DFT results

Calculations on a surface Ir atom (bonded to 9 Ir, and to Cl of the adsorbate; 1.2 Å below the adsorbate-free surface's top heavy atom; one of 2 alike) beside reacted PCl3 (split into Cl2P (on Ir and O) and Cl (on Ir)) on Ir(111) with a quarter monolayer of O adsorbed at fcc hollows in a (2×2) pattern (coverage 0.98 per nm²) with r²SCAN on r²SCAN+rVV10 geometries (remark: other products may be lower) yield a Bader charge of Ir (ground state) of 0.06 e, a Bader charge of Ir (with the core hole, counting its charge) of -0.10 e and a range of the initial-state Ir 4f7/2 shifts over the like atoms (highest less lowest) of 0.17 eV.